Computed values

Q: What does r²SCAN give for I_i migration in tetragonal IrO2 in P42/mnm, No. 136 (highest saddle point on the [001] migration path, I adjacent to 6 O and 6 Ir)?
A: The lower I vibrational frequency ħω normal to the jump path in a rigid host lattice is 20 meV and the ħω of I (stiffer of two modes perpendicular to the path, fixed host) is 30 meV.

Q: What does r²SCAN give for iodine trapped by the aluminum vacancy in cubic Al2Pt in Fm-3m, No. 225 (I coordinated by 4 Pt and 6 Al)?
A: The lowest of the three local vibrational mode energies of I (host atoms fixed) is 17 meV, the I LVM energy (middle of 3 modes, fixed host) is 17 meV and the energy of the highest of the three local vibrational modes of I in a frozen host lattice is 17 meV.

Q: What does r²SCAN give for iodine trapped by the tantalum vacancy in hexagonal NTa in P-6m2, No. 187 (I coordinated by 6 N and 8 Ta)?
A: The lowest of the three local vibrational mode energies of I (host atoms fixed) is 19 meV, the I LVM energy (middle of 3 modes, fixed host) is 20 meV and the energy of the highest of the three local vibrational modes of I in a frozen host lattice is 20 meV.

Task: estimate the r²SCAN result for I_i migration in tetragonal NTi2 in P42/mnm, No. 136 (highest saddle point on the [001] migration path, I adjacent to 6 Ti and 6 N).
Answer: lower I vibrational frequency ħω normal to the jump path in a rigid host lattice 28 meV and ħω of I (stiffer of two modes perpendicular to the path, fixed host) 34 meV